Compound & Case & Functional & Remark & Result \\
\hline
clean Mo(110) & band of the antisymmetric C-H stretch of CH3 bonded to three Mo (the higher in wavenumber of 2 such; one mode per cell) at the reacting site after the step AlMe3 → AlMe2* + Me*, 1.1 nm² cell & r²SCAN+rVV10 & the product may have lower forms & d$_{avg}$ of the bonds involved in the stretching mode 1.113 Å; Cartesian force constant of the bonded pair projected onto the bond axis 25.6 eV/Å² \\
β-Si$_{3}$N$_{4}$(0001) with surface densities of 6.0 nm⁻² for NH$_{2}$ and 6.0 nm⁻² for NH & band of the symmetric Si-O stretch of O bonded to C and Si (mixed with the Si-C stretch of CH2 bonded to C and Si; skeletal bend at Si bonded to C, N and two O; the higher in wavenumber of 2 such; one mode per cell) at the reacting site after the step N-H* + Si(nPr)(OMe)3 → N-Si(nPr)(OMe)2* + MeOH, 1.5 nm² cell & rev-vdW-DF2 & the product may have lower forms & d$_{avg}$ of the bonds involved in the stretching mode 1.671 Å \\
(001)-oriented Si$_{0.75}$Ge$_{0.25}$ (2×1 surface, H-capped apart from the active site) & band of the Si-Si stretch of SiH3 bonded to Si (mixed with the motion of the slab's own bonds; 2 modes per cell) at the reacting site after the step Si2H6(g) → SiH3* + SiH3* (at the two atoms of one dimer (bare Si and bare Si)), 2.4 nm² cell & rev-vdW-DF2 & the product may have lower forms & d$_{avg}$ of the bonds involved in the stretching mode 2.345 Å \\
Si$_{0.5}$Ge$_{0.5}$(100) with OH bonded to each dimer's Si and H bonded to its Ge, alternating from side to side along the dimer row & band of the Si-O stretch of OH bonded to Si (mixed with the bend of OH bonded to Si; motion of the slab's own bonds; the lower in wavenumber of 2 such; 3 modes per cell) at the reacting site before the step O-H* + MoO2Cl2 → O-MoO2Cl* + HCl, 1.2 nm² cell & r²SCAN+rVV10 & one random arrangement of the alloy & d$_{avg}$ of the bonds involved in the stretching mode 1.660 Å; Cartesian force constant of the bonded pair projected onto the bond axis 24.3 eV/Å²; participation of the named motion in the band 56 % \\
clean Au(111) & band of the symmetric N-C stretch of CH3 bonded to N (one mode per cell) at the reacting site after the step SiMe3(NMe2) → SiMe3* + NMe2*, 1.2 nm² cell & DFT (PBEsol) & the real surface's full reconstruction is left out; the product may have lower forms & d$_{avg}$ of the bonds involved in the stretching mode 1.455 Å \\
low-cristobalite SiO$_{2}$(101) (single-silanol coverage: 4.9 nm⁻²) & band of the O-C stretch of CH3 bonded to O (the 2nd highest in wavenumber of 3 such; one mode per cell) at the reacting site before the step O-Hf(OMe)3* → O-HfH(OMe)2* + H2C=O (earlier: Hf(OMe)4 monomer binds at O-H and loses OMe as MeOH), 1.6 nm² cell & rev-vdW-DF2 & - & d$_{avg}$ of the bonds involved in the stretching mode 1.422 Å \\
O-covered W(110) (2×1, 0.5 ML, threefold hollows) & band of the Hf-Cl stretch of Cl bonded to Hf (one mode per cell) at the reacting site after the step HfCl4 → HfCl3* + Cl*, 1.1 nm² cell & r²SCAN+rVV10 & the product may have lower forms & d$_{avg}$ of the bonds involved in the stretching mode 2.331 Å; Cartesian force constant of the bonded pair projected onto the bond axis 14.0 eV/Å² \\
bare (110) surface of GaAs & band of the antisymmetric N-C stretch of CH3 bonded to N (one mode per cell) at the reacting site after the step SiMe3(NMe2) → SiMe3* + NMe2*, 1.4 nm² cell & rev-vdW-DF2 & the product may have lower forms & d$_{avg}$ of the bonds involved in the stretching mode 1.447 Å \\
hydroxylated α-Al$_{2}$O$_{3}$(0001) surface with 15.3 bridging OH groups per nm² & band of the C-H stretch of CH bonded to two C and Ru (5 modes per cell) at the reacting site after the step O-H* + RuCp2 → O-Ru(C5H5)* + CpH, 1.4 nm² cell & rev-vdW-DF2 & the product may have lower forms & d$_{avg}$ of the bonds involved in the stretching mode 1.091 Å \\
amorphous InGaZnO$_{4}$ slab bearing 6.9 OH per square nanometer of surface & band of the Al-O stretch of OH bonded to Al and In (one mode per cell) at the reacting site before the step O-H* + O-AlCl2* → (O)2AlCl* + HCl (earlier: AlCl3 monomer binds at O-H and loses Cl as HCl), 1.2 nm² cell & rev-vdW-DF2 & one small patch, and a learned potential made the glass; other bonds also changed, which the equation doesn't show & d$_{avg}$ of the bonds involved in the stretching mode 1.801 Å \\
clean Ru(0001) & band of the antisymmetric Si-Cl stretch of Cl bonded to Ru and Si (one mode per cell) at the reacting site after the step SiCl4 → SiCl3* + Cl*, 1.0 nm² cell & rev-vdW-DF2 & the product may have lower forms & d$_{avg}$ of the bonds involved in the stretching mode 2.201 Å \\
bare Rh(111) & band of the antisymmetric C-H stretch of CH3 bonded to Si (6 modes per cell) at the reacting site after the step SiMe3(NMe2) → SiMe3* + NMe2*, 1.0 nm² cell & r²SCAN+rVV10 & the product may have lower forms & d$_{avg}$ of the bonds involved in the stretching mode 1.097 Å; Cartesian force constant of the bonded pair projected onto the bond axis 29.4 eV/Å² \\
clean Ir(111) & band of the symmetric Ir-C stretch of CH bonded to two C and Ir (one mode per cell) at the reacting site after the step RuCp2 → Ru(C5H5)* + C5H5*, 1.0 nm² cell & rev-vdW-DF2 & the product may have lower forms & d$_{avg}$ of the bonds involved in the stretching mode 2.201 Å \\
hydroxylated monoclinic HfO2(001), with 7.6 bridging OH per nm² & band of the antisymmetric Hf-O stretch of O bonded to three Hf (mixed with the bend of OH bonded to three Hf; antisymmetric Hf-O stretch of OH bonded to two Hf; the 2nd highest in wavenumber of 3 such; one mode per cell) at the reacting site after the step O-H* + HfCl4 → O-HfCl3* + HCl, 1.1 nm² cell & DFT (PBEsol) & the product may have lower forms & d$_{avg}$ of the bonds involved in the stretching mode 2.048 Å \\
bare (100) surface of TiN & band of the antisymmetric Ti-N stretch of N bonded to Mo and five Ti (mixed with the N-Mo stretch of Mo bonded to Cl, N and two O; the higher in wavenumber of 2 such; one mode per cell) at the reacting site after the step MoO2Cl2 → MoO2Cl* + Cl*, 1.2 nm² cell & r²SCAN+rVV10 & the product may have lower forms & d$_{avg}$ of the bonds involved in the stretching mode 2.114 Å; Cartesian force constant of the bonded pair projected onto the bond axis 3.4 eV/Å²; participation of the named motion in the band 48 % \\
bare (10-10) surface of AlN & band of the antisymmetric N-C stretch of CH3 bonded to N (mixed with the rock of CH3 bonded to N; the 3rd highest in wavenumber of 3 such; 2 modes per cell) at the reacting site after the step Hf(NMe2)4 → Hf(NMe2)3* + NMe2*, 0.9 nm² cell & rev-vdW-DF2 & the product may have lower forms & d$_{avg}$ of the bonds involved in the stretching mode 1.479 Å \\
Si(100)-(2×1), with one H on each dimer atom & band of the Si-H stretch of SiH bonded to three Si (5 modes per cell) at the reacting site before the step Si-H* + Ir(acac)3 → Si-Ir(acac)2* + Hacac, 1.2 nm² cell & r²SCAN+rVV10 & - & d$_{avg}$ of the bonds involved in the stretching mode 1.493 Å; Cartesian force constant of the bonded pair projected onto the bond axis 16.1 eV/Å² \\
hydroxylated anatase TiO$_{2}$(001) surface (4.7 terminal OH/nm²) & band of the Ti-O stretch of OH bonded to Ti (mixed with the bend of OH bonded to Ti; torsion of OH bonded to Ti; the higher in wavenumber of 2 such; 4 modes per cell), 1.3 nm² cell & rev-vdW-DF2 & the real surface's full reconstruction is left out & d$_{avg}$ of the bonds involved in the stretching mode 1.779 Å \\
bare (10-10) surface of GaN & band of the symmetric Mo-N stretch of N bonded to three Ga and Mo (mixed with the Ga-N stretch of N bonded to three Ga and Mo; one mode per cell) at the reacting site after the step MoO2Cl2 → MoO2Cl* + Cl*, 1.0 nm² cell & r²SCAN+rVV10 & the product may have lower forms & d$_{avg}$ of the bonds involved in the stretching mode 2.009 Å; Cartesian force constant of the bonded pair projected onto the bond axis 9.7 eV/Å²; participation of the named motion in the band 45 % \\